Simulation summary

Q: What does RPBE//r2SCAN+rVV10 give for the reaction SiCl2(g) + H* → SiHCl2* (insertion in a surface bond) at a surface Si atom that is rebonded to a step on Si(001)-(2×1)-H surface with SB steps (rebonded) (4.73 nm² surface cell) (remark: not checked against measurements)?
A: The adsorption energy before reaction (negative if bound) is 0.20 eV and the reaction energy (from the separated reactants to the product) is -1.21 eV.

Task: estimate the ωB97M-V//r2SCAN+rVV10 result for the ligand transfer O* + Hhfac → O-H* + hfac*, which hands hfac to a top Al atom (originally bonded to 3 O) on amorphous Al2O3 with an unpassivated surface (1.11 nm² surface cell) (remark: not checked against measurements; one patch of a glass that a learned potential made).
Answer: adsorption energy before reaction (negative if bound) -1.47 eV, reaction energy (from the separated reactants to the product) -2.82 eV and reaction energy (from the separated reactants to the product, in the surface's lowest form found) -3.14 eV